First-principles data

cadmium gallium oxide (space group Ama2), nitrogen substitutional on oxygen (NO) (site 1 of 3), 1 in every 24 substituted by HSE06 (remark: doubtful: it includes the strain energy of another functional's geometry) → substitutional energy 4.92 eV
tetragonal silver gallium disulfide, chromium substitutional on silver (CrAg), 1 in every 8 substituted by HSE06 (remark: doubtful: it includes the strain energy of another functional's geometry) → substitutional energy -0.24 eV